DFT results

When the Si₂H₆* → SiH₃SiH₂* + H* step on Si-terminated NiSi₂(111) at a CH₂CHCH₂ precoverage of 5.2 nm⁻² (slab area 1.15 × 10⁻¹⁴ cm² per cell) is calculated with rev-vdW-DF2 (remark: this method missed its lab check on clean surfaces' barriers; the surface itself rearranges; the layer rearranges into a higher form than its reference, and a lower one may exist; the layer has a lower arrangement that the search missed; counts from the reactant's rearranged layer; the search may have missed a lower arrangement of the layer), the reverse E_a relative to isolated adsorbed products is 1.80 eV.